DFT results

- monoclinic SnI2O6F2 (P21), neutral iodine vacancy (V_{I}) (site 2 of 2), 44-atom cell: vdW-DF-cx M_tot per cell 1 Bohr magnetons, maximum local spin moment 0.388 Bohr magnetons
- ZrCu9In2 (R-3m), neutral In vacancy, 36-atom cell, from the pure elements: MACE-MPA-0 (machine-learned potential) E_form 1.3 eV
- orthorhombic CuTa2O6 (Imm2): r2SCAN+D3(BJ)-ATM (remark: doubtful) harmonic average of the effective mass of holes over crystal directions 3.091 m_e
- tetragonal NbV4Pt5 (P4/mmm): r2SCAN+SOC (remark: doubtful: it includes the strain energy of another functional's geometry) formation energy per atom -0.6 eV/atom